According to rev-vdW-DF2, an ordered monolayer of the carboxylic acid C11H5F17O2 (R-COOH → RCOO* + ½ H2, R = 1H,1H,2H,2H-perfluorodecyl) on Ta-terminated (0001) face of θ-TaN (remark: this kind of calculation missed its lab check; at one density or more, a carboxylate has bent over, and binds through its carbon too) has a surface coverage that minimizes the energy per molecule (out of 2.69, 3.36 and 3.84) of 3.36 molecules/nm².

According to optB88-vdW on rev-vdW-DF2 geometries, an ordered monolayer of the phosphonic acid C10H6F17O3P (R-PO(OH)2 → RPO3H* + H*, R = 1H,1H,2H,2H-perfluorodecyl, H* on a surface anion) on bare tetragonal SrTiO3(001), SrO-ended (remark: this kind of calculation missed its lab check; at one density or more, protons moved, so the layer isn't quite the equation's product; at one density or more, includes a rearrangement of the surface) has a surface coverage that minimizes the energy per molecule (out of 1.65, 2.2 and 3.3) of 1.65 molecules/nm².